Simulation summary

Q: What does r²SCAN give for aluminum titanate (Al2TiO5) (P-1)?
A: The ΔE_f is -3.30 eV per atom.
As measured, Al2TiO5 (Cmcm) has a formation enthalpy of -2625.5 kJ/mol (298 K).

Q: What does r²SCAN give for As6Ca4Rh7 (Im-3m)?
A: The bulk modulus B is 122 GPa.

Q: What does r²SCAN+rVV10 give for Nd8Y4Mg4O20BrCl3 (P1)?
A: The ΔE_f is -3.45 eV per atom.

Q: What does r²SCAN give for Al3Ho (10-10) (P63/mmc)?
A: The surface energy per unit area is 1.19 J/m2.

Task: estimate the r²SCAN result for C16MnNb15 (Im-3m).
Answer: ρ 7.62 g/cm³, decomposition energy (negative if stable) 41 meV/atom, cohesive energy 7.49 eV per atom and total DOS at the Fermi energy 0.44 per eV per atom

Task: estimate the HSE result for Ba2O6TeZn (Fm-3m) (elements: metals).
Answer: lowest antisite pair formation energy 4.40 eV

Task: estimate the HSE result for MgBe2F6 (C2).
Answer: calculated bandgap energy 9.59 eV

Task: estimate the r²SCAN result for CrIr5Mn5PdRh (I4mm).
Answer: largest atomic magnetic moment 3.79 Bohr magnetons, μ_0M 0.00 T, magnitude of the spin polarization at the Fermi level 0.00 % and lowest energy among non-FM spin configurations, referenced to FM -209 meV per magnetic atom

Q: What does r²SCAN+rVV10 give for LaBi6SbS12 (P21/m)?
A: The mean atomic volume is 24.8 Å³ per atom.

Q: What does r²SCAN+U give for MgNi7Si4O16 (R-3m) (remark: the magnetic order is undecided)?
A: The total magnetic moment per atom is 0.07 Bohr magnetons per atom.

Q: What does r²SCAN+rVV10 give for SrGeTe2 (R-3m)?
A: The ΔE_f is -0.93 eV per atom.

Task: estimate the r²SCAN result for AlLa2N3 (C2/c).
Answer: ρ 6.26 g/cm³, decomposition energy (negative if stable) -19 meV/atom and cohesive energy 5.89 eV per atom

Q: What does HSE give for Al4O9Pb3 (Cmm2)?
A: The total magnetic moment per atom is 0.00 Bohr magnetons per atom.

Task: estimate the a calculation of effective masses (r²SCAN on HSE06's structure, without spin-orbit coupling) result for strontium hexagallate (SrGa12O19) (P63/mmc) (remark: or more).
Answer: hole effective mass in the heaviest direction 50 m₀

Q: What does r²SCAN give for SbSc6Se4 (Cmcm)?
A: The ΔE_f is -1.54 eV per atom.

Task: estimate the r²SCAN result for AcNi2Sb2 (P4mm).
Answer: ρ 8.39 g/cm³, decomposition energy (negative if stable) 127 meV/atom, cohesive energy 4.17 eV per atom and total DOS at the Fermi energy 0.67 per eV per atom

Task: estimate the r²SCAN result for Bi2O12Se3 (R-3).
Answer: modulus of rigidity (G) 8 GPa and elastic modulus 21 GPa

Task: estimate the r²SCAN result for IrLi3Mg2 (R-3m).
Answer: ρ 4.59 g/cm³, decomposition energy (negative if stable) 86 meV/atom, cohesive energy 2.70 eV per atom and total DOS at the Fermi energy 0.41 per eV per atom

Q: What does r²SCAN give for Cu at infinite dilution in zirconium digermanide (ZrGe2) (Fddd)?
A: The E_sol(Cu) is 1.25 eV, the solution energy of Cu at the solubility limit is 1.70 eV, the V(cell with one Cu solute) − V(pristine cell) is 0.3 Å^3 and the solution enthalpy difference (at saturation minus from the element) is 0.45 eV.

Task: estimate the r²SCAN result for CuHf3InIr2Sb2 (Imm2).
Answer: modulus of rigidity (G) 73 GPa and elastic modulus 188 GPa

Task: estimate the r²SCAN result for Ta33Ni7Si8 (I422).
Answer: total magnetic moment per atom 0.00 Bohr magnetons per atom

Task: estimate the r²SCAN+rVV10 result for InLi3Sb2 (I-42d).
Answer: bulk modulus B 33 GPa

Task: estimate the r²SCAN+rVV10 result for AgAu3Ni2Pd4 (P4mm) (remark: the magnetic order is undecided).
Answer: total magnetic moment per atom 0.20 Bohr magnetons per atom

Task: estimate the r²SCAN+rVV10 result for In3N7Sn2Zn2 (12-30) (P3).
Answer: surface energy per unit area 1.67 J/m2